Simulation summary

InGaZnO4 (amorphous, low density, 4.75 g/cm³), O atom (bonded to 4 In; 2.59 Å from the defect) at an O vacancy (charge +2; the missing O was bonded to 3 In; nearest metals In at 2.4 Å, In at 2.6 Å, In at 2.9 Å, Zn at 3.1 Å and In at 4.0 Å) by r²SCAN (remark: not checked against measurements; a learned potential made the glass; without the cell's charged background, about 0.2 eV higher per unit of positive charge; with the core hole its sign may differ) → initial-state O 1s binding-energy shift (relative to its element's mean in the defect-free film) 0.39 eV, initial-state O 1s binding-energy shift (relative to the same atom without the defect) 0.28 eV